DFT results

LaN₃ (space group C2/m, no. 12) / PBE / density: 5.17 g cm⁻³ / formation energy ΔEcp relative to the most competing phases: 122 meV/atom / cohesive energy per atom: 5.54 eV atom⁻¹ / DOS(EF): 0.45 per eV per atom
Y4NiZn3 (space group Im-3m) / r2SCAN / magnetic moment per atom: 0.00 μB/atom
MnSbSe₂I (space group C2/m, no. 12) / r2SCAN+rVV10 / electron band mass: 0.44 m₀
LiAlP2Se6 (space group P312) / rev-vdW-DF2 / magnetic moment per atom: 0.00 μB/atom
La₃Th (space group P4/mmm, no. 123) / PBEsol / electrical resistivity due to phonon scattering at 300 K along the least resistive direction: 84.07 uOhm cm / ρ_max/ρ_min over crystal directions: 1.14 / electron-phonon resistivity at 77 K in the Ziman approximation: 20.48 uOhm cm / temperature coefficient of the phonon-limited resistivity at 300 K: 0.338 % per K / electron momentum relaxation time at 300 K (Drude model): 2.5 fs / ħω_p (PBEsol): 4.73 eV
Li₂CrF₄ (space group C2/m, no. 12) / r2SCAN+U (remark: the magnetic order is undecided) / largest local moment: 3.07 μ_B / magnetization: 0.60 T / magnetic energy difference ΔE = E_other − EFM (lowest-energy other order): 0.0 meV per magnetic atom
Zn₂P₃Cl (space group C2/c, no. 15) / r2SCAN+rVV10 / density: 3.77 g cm⁻³ / formation energy ΔEcp relative to the most competing phases: 31 meV/atom / cohesive energy per atom: 3.11 eV atom⁻¹
delafossite copper indium oxide (space group R3̄m, no. 166) / r2SCAN, from the elastic constants / polycrystalline P-wave velocity VP: 5.50 km/s / polycrystalline shear wave velocity vs: 2.49 km/s / Debye characteristic temperature from elastic data: 339 K
CaIn₂Se₄ (space group R3̄m, no. 166) / r2SCAN+rVV10 / density: 5.41 g cm⁻³ / formation energy ΔEcp relative to the most competing phases: 46 meV/atom / cohesive energy per atom: 3.72 eV atom⁻¹
CoCu₂Be₂ (space group I4/mmm, no. 139) / r2SCAN+rVV10 / magnetic moment per atom: 0.00 μB/atom
TiV₄B₄P₃ (space group P3m1, no. 156) / r2SCAN+rVV10 / formation energy from the elements: -0.94 eV atom⁻¹
Cs₂Nb₃TcO₁₂ (space group R3m, no. 160) / G0W0 from r2SCAN / calculated Eg,dir − Eg (G0W0, no excitonic effects): 0.00 eV
BaSrMgTeO₆ (space group F4̄3m, no. 216) / r2SCAN / formation energy from the elements: -2.52 eV atom⁻¹
LiRh₆SiP₃ (space group P6̄m2, no. 187) / r2SCAN / density: 8.25 g cm⁻³ / formation energy ΔEcp relative to the most competing phases: 3 meV/atom / cohesive energy per atom: 5.31 eV atom⁻¹ / DOS(EF): 0.40 per eV per atom
CaHgOBr2 (space group P21/m) / r2SCAN+rVV10 / V/N: 24.6 Å^3/atom
KInIBr3 (space group Pm) / r2SCAN+rVV10 / density: 3.74 g cm⁻³ / cohesive energy per atom: 2.81 eV atom⁻¹
Y₂H₅ (space group P4/mmm, no. 123) / linear response in PBEsol / λe-ph: 0.34
KSnAs (space group P6₃mc, no. 186) / r2SCAN, of the electrons alone / optical index n: 2.969
Na₂LiMg₃Sb₃ (space group P6̄, no. 174) / PBEsol / calculated smallest direct gap: 1.12 eV
rock-salt YbS (space group Fm-3m) / HSE06 / calculated smallest direct gap: 1.24 eV / density: 7.33 g cm⁻³; vs measured: density 7.38 g/cm³
Li₂Cd₃SiAs₄ (space group P4̄2m, no. 111) / HSE06 / calculated bandgap: 0.92 eV
Li₂RuO₃ (lithium ruthenate) (space group P2₁/m, no. 11), non-spin-polarized / r2SCAN / density: 5.24 g cm⁻³ / cohesive energy per atom: 4.69 eV atom⁻¹ / DOS(EF): 0.672 per eV per atom
La₃Ge₄Br (space group P4̄m2, no. 115) / r2SCAN+rVV10 / magnetic moment per atom: 0.00 μB/atom
LiCrTiS₄ (space group P2/m, no. 10) / r2SCAN+rVV10 / electron band mass: 0.57 m₀
B2 ScRh (space group Pm-3m) / PBEsol, harmonic / lowest zone-centre optic phonon wavenumber calculated with PBEsol (negative when imaginary): 196 cm^-1 / PBEsol maximum zone-center phonon frequency without the nonanalytic term: 196 cm^-1 / PBEsol-calculated frequency of the lowest-lying cell-doubling phonon (negative for an unstable mode): 131 cm^-1 / PBEsol frequency of the most unstable phonon mode (negative, or 0 if no mode is unstable): 0 cm^-1 / ω_max (PBEsol phonons): 329 cm^-1 / average phonon frequency (PBEsol): 178 cm^-1
chalcostibite copper antimony disulfide / r2SCAN+D4 / magnetic moment per atom: 0.00 μB/atom
Rb3H2(OH) (space group P2/m) / r2SCAN+rVV10 / magnetic moment per atom: 0.00 μB/atom
ThCoBi (space group F4̄3m, no. 216) / r2SCAN+rVV10 / magnetic moment per atom: 0.00 μB/atom
α-tellurium dioxide (space group P4₁2₁2, no. 92) / HSE06 / magnetic moment per atom: 0.00 μB/atom
Ge2BrCl3 (space group Pc) / optB86b-vdW, at 0 K, by one route / spontaneous polarization: 21.8 μC/cm2
TlSbPo2 (space group R-3m) / r2SCAN+rVV10 / density: 8.78 g cm⁻³ / formation energy ΔEcp relative to the most competing phases: -4 meV/atom / cohesive energy per atom: 2.64 eV atom⁻¹ / DOS(EF): 0.00 per eV per atom
MgPd2Sn2 (space group P-4m2) / r2SCAN / transport spin polarization (negative if minority spins dominate): 0.0 %